Calculated properties

vdW-DF2 run on ScHf3N2 (space group P-3m1), neutral interstitial O (O_i), relative to the pure elements, supercell of 36 atoms (remark: doubtful: it includes the strain energy of another functional's geometry) finished: formation energy = -5.21 eV
PBEsol run on MgCd2S3 (space group Cm), neutral Mg-site vacancy (V_Mg) (site 2 of 2), relative to the pure elements, supercell of 36 atoms (remark: doubtful) finished: formation energy = 5.85 eV
PBEsol run on RaFeTeO6 (space group P312), neutral interstitial F (F_i), relative to the pure elements, supercell of 27 atoms finished: formation energy = -1.54 eV
optPBE-vdW run on Al2BAs3 (space group I-4m2), neutral As-on-B antisite (As_B), relative to the pure elements, supercell of 30 atoms (remark: doubtful: it includes the strain energy of another functional's geometry) finished: formation energy = 0.27 eV
r²SCAN+D3(BJ) run on AuRhO2 (space group P6_3/mmc), neutral Au-on-Rh antisite (Au_Rh), relative to the pure elements, supercell of 32 atoms finished: formation energy = 3.62 eV
SevenNet-0 (machine-learned potential) run on Ba4SrSn3O12 (space group Im-3m), neutral Sn-site vacancy (V_Sn), relative to the pure elements, supercell of 40 atoms finished: formation energy = 10.52 eV
r²SCAN+D3(BJ)-ATM run on Ti2Cu3Al3 (space group Pmmm), neutral Cu-on-Ti antisite (Cu_Ti), relative to the pure elements, supercell of 32 atoms finished: formation energy = 1.02 eV
r²SCAN run on CuRh2Sn2 (space group Pmma), neutral Rh-site vacancy (V_Rh) (10-fold site), relative to the pure elements, supercell of 30 atoms finished: formation energy = 0.97 eV
HSE06+D3(BJ) run on V2WMoS8 (space group P3m1), neutral Mo-on-vanadium antisite (Mo_V) (site 1 of 2), relative to the pure elements, supercell of 36 atoms (remark: doubtful: it includes the strain energy of another functional's geometry) finished: formation energy = 0.70 eV
HSE06 run on ZrTiMoIr (space group F-43m), neutral Ti-on-Ir antisite (Ti_Ir), relative to the pure elements, supercell of 32 atoms (remark: doubtful: it includes the strain energy of another functional's geometry) finished: formation energy = 2.14 eV
PBEsol run on Li2FeBr4 (space group Cmmm), neutral Br-site vacancy (V_Br) (4-fold site), relative to the pure elements, supercell of 28 atoms finished: formation energy = 2.04 eV
MS0 run on Sc2PdCu (space group Fm-3m), neutral interstitial O (O_i), relative to the pure elements, supercell of 32 atoms (remark: doubtful: it includes the strain energy of another functional's geometry) finished: formation energy = -3.84 eV
LDA run on Pt3Ni5Ge5Si3 (space group Cm), neutral Ni-on-Ge antisite (site 2 of 4), 32-atom cell, from the pure elements (remark: doubtful: it includes the strain energy of another functional's geometry) finished: formation energy = 1.63 eV
HSE06 run on Zn5S2SeTe2 (space group Cm), neutral Te-site vacancy (V_Te) (site 2 of 2), relative to the pure elements, supercell of 30 atoms finished: formation energy = 3.01 eV
HSE06 run on Rb2KRhCl6 (space group P-3m1), neutral native Rh interstitial (Rh_i), relative to the pure elements, supercell of 30 atoms finished: formation energy = 2.33 eV
r²SCAN+D3(BJ) run on Ga8Se5S3 (space group P3m1), neutral Se-site vacancy (V_Se) (site 2 of 5), relative to the pure elements, supercell of 48 atoms finished: formation energy = 3.02 eV
PET-OMat-S (machine-learned potential) run on perovskite-type TbRh3B, neutral Rh-site vacancy (V_Rh), relative to the pure elements, supercell of 35 atoms finished: formation energy = 1.52 eV
optB88-vdW run on HfZrCS (space group P-3m1), neutral Hf-site vacancy (V_Hf), relative to the pure elements, supercell of 32 atoms (remark: doubtful: it includes the strain energy of another functional's geometry) finished: formation energy = 4.25 eV
PBEsol run on LaAgCdP2 (space group P3m1), neutral P-on-Cd antisite (P_Cd), relative to the pure elements, supercell of 30 atoms finished: formation energy = 2.27 eV
r²SCAN run on V3CrSnTe8 (space group R3m), neutral Te-site vacancy (v_Te) (next to 1 Cr, 1 Sn and 2 V), relative to the pure elements, supercell of 26 atoms finished: formation energy = 1.51 eV
optB88-vdW run on Zr2AuZn (space group I4/mmm), neutral native Zr interstitial (Zr_i), relative to the pure elements, supercell of 32 atoms (remark: doubtful: it includes the strain energy of another functional's geometry) finished: formation energy = 2.97 eV
r²SCAN run on Mn3PtN (space group P-4m2), neutral Mn-site vacancy (V_Mn) (site 1 of 2), relative to the pure elements, supercell of 40 atoms finished: formation energy = 1.60 eV
SCAN+rVV10 run on ZrSi3O8 (space group Cmmm), neutral Si-site vacancy (V_Si) (site 2 of 2), relative to the pure elements, supercell of 24 atoms (remark: doubtful: it includes the strain energy of another functional's geometry) finished: formation energy = 12.74 eV
rMS-RPBEl run on Mg4IrCu3 (space group P4/mmm), neutral Ir-site vacancy (V_Ir), relative to the pure elements, supercell of 32 atoms (remark: doubtful: it includes the strain energy of another functional's geometry) finished: formation energy = 0.52 eV
r²SCAN run on Y8CP3Se3 (space group R-3m), neutral native C interstitial (C_i), relative to the pure elements, supercell of 30 atoms finished: formation energy = -0.52 eV
r²SCAN run on BaCuSnSb (space group P2_1/m), neutral native Cu interstitial (Cu_i), relative to the pure elements, supercell of 32 atoms finished: formation energy = 1.01 eV
r²SCAN run on Mg2ZnO3 (space group Ama2), neutral native Mg interstitial (Mg_i), relative to the pure elements, supercell of 24 atoms finished: formation energy = -0.95 eV
r²SCAN run on Ga3N2As (space group P3m1), neutral N vacancy (site 3 of 4), 36-atom cell, from the pure elements finished: formation energy = 3.05 eV
PET-OMat-S (machine-learned potential) run on La6YSe8 (space group I4/mmm), neutral Se-site vacancy (V_Se) (6-fold site), relative to the pure elements, supercell of 30 atoms finished: formation energy = 4.78 eV
HSE06 run on Ga2TeSe, neutral Te vacancy in a sheet, 32-atom cell, from the pure elements finished: formation energy = 2.53 eV
PBEsol run on Zr3GaC2 (space group P6_3/mmc), neutral native Zr interstitial (Zr_i), relative to the pure elements, supercell of 36 atoms finished: formation energy = 0.53 eV
PET-OMat-S (machine-learned potential) run on MoIr5Al4 (space group P4/mmm), neutral Mo vacancy, 40-atom cell, from the pure elements finished: formation energy = 3.01 eV